Calculated properties

a shorted capacitor of polar (Pca21) HfO2 (001) between W(110) electrodes (8 cation planes thick, bcc W strained to fit the film, abrupt single-domain model, polarization counted from cubic fluorite, with 1/2 O added and 1/2 H added for each outermost cation at its top interface, polarized away from the top interface, at the interface that the polarization points away from) was studied in r2SCAN+rVV10 (remark: not checked against measurements), where its areal density of contacts between hydrogen in the film and tungsten in the electrode equals 7.6 per nm², its closest H(film)···W(electrode) contact equals 1.82 angstrom, its mean contact distance between the film's hydrogen and the electrode's tungsten atoms equals 1.91 angstrom, its areal density of contacts between oxygen in the film and tungsten in the electrode equals 25.5 per nm², its closest O(film)···W(electrode) contact equals 2.02 angstrom and its mean contact distance between the film's oxygen and the electrode's tungsten atoms equals 2.15 angstrom.